Computed values

With HSE06 hybrid DFT, we obtain for Co₂Ni₃PtSi₆ (Pm) (remark: doubtful: it includes the strain energy of another functional's geometry) a mixing energy relative to CoNi₂Si₃ and CoPt₂Si₃ in the P21/m structure of 11.86 meV/atom.